Computed values

According to DFT (PBEsol), CaPd2Ge2 (space group I4/mmm) (-1.5% biaxial strain in the (001) plane) has a density of states within about 0.2 eV of the Fermi energy of 0.535 states/eV per atom and a mean in-plane normal stress in the tension-positive convention of -1.632 GPa.